Calculated properties

NH2(ads) → NH(ads) + H(ads) on the Co(0001) surface was studied in r²SCAN+rVV10//rev-vdW-DF2 (remark: the same calculation in rev-vdW-DF2 missed its lab check), where its energy barrier for the surface reaction from the adsorbed initial state equals 0.76 eV.
Within PBE0-D3(BJ)//ωB97X-D3(BJ), the gas-phase dissociative ionization e⁻ + In(OiPr)3 → In(OiPr)2 + OiPr⁺ (rearranged) + 2 e⁻ (remark: not checked against measurements) is found to have a 0 K thermochemical threshold energy of 8.52 eV.